{"formula": "orthorhombic Al4CuAg3La2", "sg": "#21", "case": "Ba_La, 1 in 6", "xc": "MACE-MPA-0 (machine-learned potential)", "substitution energy E_sub [eV]": 1.0}
{"formula": "rhombohedral Au4GeP10", "sg": "#160", "xc": "PBEsol", "mean density of states in a window of roughly ±0.4 eV centred on EF [states/eV per atom]": 0.154}
{"formula": "Sr6AlGaO2", "sg": "Fm-3m", "xc": "BLYP", "E_form [eV per atom]": -1.3}
{"formula": "Co3Pd", "sg": "I4/mmm", "case": "(100) surface, 7.2 Å film", "xc": "HISS", "remark": "doubtful: the run may have ended in a false, metastable or unconverged electronic or spin state", "work function Φ [eV]": 4.4}
{"formula": "monoclinic Ba6O5F", "sg": "#12", "case": "As_O (site 2 of 3), 1 in 15", "xc": "PBEsol", "mean density of states in a window of roughly ±0.4 eV centred on EF [states/eV per atom]": 0.156}
{"formula": "ZnInF5", "sg": "C2/c", "case": "neutral F vacancy (site 2 of 3), 28-atom cell, from the pure elements", "xc": "BEEF-vdW", "remark": "doubtful: it includes the strain energy of another functional's geometry", "formation energy [eV]": 4.7}
{"formula": "orthorhombic InAg2MgF7", "sg": "#74", "case": "Cd_In, 1 in 4", "xc": "r²SCAN", "net μ_spin per cell [μB]": 1, "maximum local spin moment [μB]": 0.315}
{"formula": "tetragonal In3Sc2Sr(101) surface", "sg": "#123", "case": "6.9 Å film", "xc": "HSE06", "remark": "doubtful: it includes the strain energy of another functional's geometry", "surface energy σ [J m-2]": 0.9}
{"formula": "orthorhombic ZrKF5(100) surface", "sg": "#71", "case": "10.4 Å film", "xc": "PBEsol", "theoretical minimum direct energy gap [eV]": 5.806}
{"formula": "orthorhombic MnSc3C3(001) surface", "sg": "#63", "case": "11.7 Å film", "xc": "PBEsol", "mean density of states in a window of roughly ±0.2 eV centred on EF [states/eV per atom]": 0.564}
{"formula": "SrAgIn2", "sg": "Cmcm", "case": "neutral In vacancy, 32-atom cell", "xc": "HSE06", "mean density of states in a window of roughly ±0.4 eV centred on EF [states/eV per atom]": 0.343}
{"formula": "ErH3O3", "sg": "P63/m", "case": "(0001) surface, 5.2 Å film", "xc": "PBEsol", "remark": "not the ground state", "maximum local spin moment [μB]": 2.850}
{"formula": "trigonal Al6Ga2N7P", "sg": "#156", "xc": "HISS", "mean density of states in a window of roughly ±0.4 eV centred on EF [states/eV per atom]": 0.033}
{"formula": "orthorhombic Cs2GeCl3Br", "sg": "#42", "xc": "r²SCAN", "atomic volume [Å3/atom]": 35}
{"formula": "orthorhombic NiDySi2", "sg": "#63", "xc": "HSE06", "remark": "not the ground state", "theoretical Eg [eV]": 0.0}
{"formula": "rhombohedral ZnRh4Sc3", "sg": "#166", "xc": "PET-OMat-S (machine-learned potential)", "atomic volume [Å3/atom]": 16}
{"formula": "monoclinic ordered Sr0.5Ca0.5PbTe2", "sg": "#10", "case": "Cu_i⁰, 32-atom cell, from the pure elements", "xc": "PBEsol", "formation energy [eV]": 1.6}
{"formula": "TlCdBr3", "sg": "Pnma", "case": "(001) surface, 15.2 Å film", "xc": "r²SCAN", "valence band maximum below the vacuum level [eV]": 6.5}
{"formula": "tetragonal Al2Ag4La(100) surface", "sg": "#139", "case": "10.4 Å film", "xc": "r²SCAN", "surface energy σ [J m-2]": 1.1}
{"formula": "Co2ZnGe", "sg": "P4/mmm", "case": "(110) surface, 6.0 Å film", "xc": "HSE06", "mean density of states in a window of roughly ±0.2 eV centred on EF [states/eV per atom]": 0.412}
{"formula": "Sc3Se2", "sg": "Pnma", "case": "W substituting for Sc (site 2 of 3), 1 in 24", "xc": "MACE-MPA-0 (machine-learned potential)", "substitution energy E_sub [eV]": 3.0}
{"formula": "monoclinic Sn3AsTe2", "sg": "#12", "xc": "PET-MAD-S 1.6 (machine-learned potential)", "atomic volume [Å3/atom]": 29}
{"formula": "trigonal silver thioaluminate (AgAlS2)", "sg": "#156", "case": "Fe_Ag, 1 in 9", "xc": "r²SCAN", "remark": "doubtful", "theoretical widest gap in the density of states around EF [eV]": 1.213, "experiment": "undoped AgAlS2 (chalcopyrite, I-42d): band gap = 3.13 eV"}
{"formula": "tetragonal Ta2AgNaN4", "sg": "#82", "xc": "vdW-DF3-opt1", "hole conductivity effective mass (directional harmonic mean) [m₀]": 1.119, "enthalpy of mixing ΔH_mix from the I-42d end members NaTaN2 and AgTaN2 [meV/atom]": -0.367}
{"formula": "orthorhombic Ta6CN5", "sg": "#38", "xc": "r²SCAN", "atomic volume [Å3/atom]": 12}
{"formula": "orthorhombic ordered Rb0.5Li0.5Cl", "sg": "#63", "case": "S_Cl (4-fold site), 1 in 24", "xc": "r²SCAN", "substitution energy E_sub [eV]": 3.2}
{"formula": "rhombohedral ordered AlP0.4Sb0.6", "sg": "#160", "xc": "SCAN", "theoretical Eg [eV]": 0.7}
{"formula": "tetragonal B2CS", "sg": "#122", "xc": "MVS", "hole conductivity effective mass (directional harmonic mean) [m₀]": 0.314}
{"formula": "perovskite calcium metaplumbate(001) surface", "case": "8.5 Å film", "xc": "HSE06", "E_vac − E_CBM [eV]": 5.1}
{"formula": "tetragonal AlPt2Mg(100) surface", "sg": "#139", "case": "10.2 Å film", "xc": "HSE03+SOC", "remark": "doubtful: it includes the strain energy of another functional's geometry", "surface energy σ [J m-2]": 1.5}
{"formula": "tetragonal Ga3Zn4PdLa2", "sg": "#115", "case": "Pd_Zn⁰ (site 3 of 3), 30-atom cell, from the pure elements", "xc": "PET-OMat-S (machine-learned potential)", "formation energy [eV]": -0.3}
{"formula": "orthorhombic U4B3C5", "sg": "#25", "case": "Sc_U (site 1 of 4), 25% Sc", "xc": "r²SCAN", "lattice parameter a [Å]": 3.221, "lattice constant b [Å]": 3.589, "c-axis length [Å]": 11.78, "average distance from the impurity site to the 11 nearest atoms [Å]": 2.580, "relative change in volume per atom [%]": -2.092}